Calculated properties

Task: estimate the DFT (r2SCAN) result for Ag (Fm-3m) (in tension along [111], other stresses relaxed) (remark: not checked against measurements; approximate; only a few wavevectors were tested).
Answer: true stress at the onset of the first instability (elastic) 8.72 GPa and engineering strain at which the crystal first becomes unstable in tension 9.3 %

Q: What does DFT (r2SCAN) give for ZrN (zirconium(III) nitride) (Fm-3m) (strained along the (110) plane normal, no lateral cell relaxation) (remark: not checked against measurements; approximate; only a few wavevectors were tested)?
A: The ideal strength (true stress, limited by phonon instability) is 42.1 GPa and the engineering strain at which the crystal first becomes unstable in tension is 15.2 %.

Task: estimate the DFT (r2SCAN) result for ZnTe (zinc telluride) (F-43m) (under [100] uniaxial tensile stress) (remark: not checked against measurements; approximate; only a few wavevectors were tested).
Answer: ideal strength (true stress, limited by phonon instability) 14.1 GPa and engineering strain at which the crystal first becomes unstable in tension 28.2 %